DFT results

formula	space group	theory	formation energy [eV/atom]
Bi2S2Se	R-3m, rhombohedral	PET-MAD-S 1.6+D3(BJ) (machine-learned potential)	-0.5
HgZn5S4Te2	R3, rhombohedral	HSE06	-0.7